{"compound": "LiCu2Si", "space_group": "Fm-3m", "method": "r²SCAN", "bulk modulus B [GPa]": 117}
{"compound": "Ni2SiP3", "space_group": "R-3, no. 148", "method": "LDA", "bulk modulus B [GPa]": 165}
{"compound": "BiTa3O9", "space_group": "Pnma", "method": "r²SCAN", "bulk modulus B [GPa]": 160}
{"compound": "ordered In0.25Ga0.75BO3", "space_group": "C2/c, no. 15", "method": "r2SCAN+rVV10", "bulk modulus B [GPa]": 203}